First-principles data

Crystal  Case  Method  Remark  Quadrupole coupling C_Q of ⁷¹Ga [MHz]
amorphous InGaZnO4 (cooled at 3 K/ps)  Ga atom (bonded to 4 O at 1.80 to 1.93 Å), defect-free, quenched sample 4  LAK on r2SCAN geometries  such values missed their lab check; a learned potential made the glass  -15.2